CaCu10Ag (Pmmm) was studied in DFT-r2SCAN, where its PDOS(EF) of calcium 3d orbitals per eV per atom of Ca equals 0.26, its PDOS(EF) of copper 3d orbitals per eV per atom of Cu equals 0.088 and its PDOS(EF) of silver 4d orbitals per eV per atom of Ag equals 0.025.